Computed values

* pristine Mo(110), H2O adsorbed on a full inhibitor layer of 3-hexyne (bound by hexyne → C6H9* + ½ H2; 3.3 per nm²), 1.54 nm² cell: r²SCAN+rVV10 closest O···Mo contact, O of the molecule to Mo of the surface 2.25 Å, maximum O-H bond elongation upon adsorption 4 %, total Bader charge of the adsorbed molecule -0.06 e